Na₂Te₂O₇ (space group Imma, #74), Cl-on-O substitution (Cl_O) (3-fold site), 1 out of 28 by DFT-r2SCAN -> lattice constant a 7.347 Å, lattice constant b 10.38 Å, lattice constant c 7.560 Å, mean distance from the doped site to its 2 nearest neighbours 2.515 Å, change in volume per atom 5.169 %
KThCuS₃ (space group Cmcm, #63), neutral missing Th atom (v_Th), supercell size: 36 atoms, reference: pure elements by vdW-DF2 (remark: doubtful: it includes the strain energy of another functional's geometry) -> formation energy 8.92 eV
Sc5TiAs6 (space group C2/m), (010) surface, 5.7 Å film by MACE-MPA-0 (machine-learned potential) -> surface energy 1.26 J/m2
Sc3RuCo2Sn3 (space group P-62m) by DFT-r2SCAN -> lattice constant a 7.422 Å, lattice constant c 3.408 Å
BaCa2Mg2In2 (space group R-3m), (11-20) surface, 10.2 Å film by DFT-HSE06 (remark: doubtful: it includes the strain energy of another functional's geometry) -> surface energy 0.70 J/m2
hexagonal lithium cadmium borate by HISS -> calculated widest gap near the Fermi level 4.794 eV, calculated gap between filled and empty levels 4.794 eV
Sr2InNbO6 (space group P21/c), (010) surface, 11.5 Å film by r2SCAN+D3(BJ)-ATM -> ionization potential 5.93 eV
orthorhombic lanthanum indate, Na-on-In substitution (Na_In), 1 out of 8 by vdW-DF -> net spin moment of the cell 1.998 μB, largest spin moment on one atom 0.161 μB
MgPt₅As (space group P4/mmm, #123) by TPSS -> density of states within about 0.4 eV of the Fermi level 0.433 states/eV per atom
Na₃B₂₀ (space group Cmmm, #65), neutral missing B atom (v_B) (site 4 of 6), in the boron-rich limit, using a cell of 46 atoms by DFT-HSE06 (remark: doubtful: it includes the strain energy of another functional's geometry) -> formation energy 3.58 eV
ordered Zr₀.₂Ti₀.₈(100) surface (space group I4/m, #87), 13.1 Å thick film by PET-MAD-S 1.6 (machine-learned potential) -> surface energy 1.88 J/m2
Ga6P5Sb (space group Cm) by MACE-MPA-0+D3(BJ) (machine-learned potential) (remark: without LO-TO splitting) -> highest zone-center phonon 419 cm-1
MnFe₂(001) surface (space group Fmmm, #69), 17.9 Å thick film by DFT-PBEsol -> magnetic moment 1.69 μB/atom
Mg4Sc5Ni (space group P4/mmm) by DFT-r2SCAN -> density of states within about 0.2 eV of the Fermi level 0.843 states/eV per atom, largest spin moment on one atom 0.000 μB
Tl2MnSiSe4 (space group I-42m), neutral Si vacancy, 32-atom cell, from the pure elements by DFT-HSE06 (remark: not the ground state; doubtful: it includes the strain energy of another functional's geometry) -> formation energy 5.57 eV
Pd₄P(110) surface (space group I4₁/a, #88), 3.6 Å thick film by DFT-r2SCAN -> work function 4.72 eV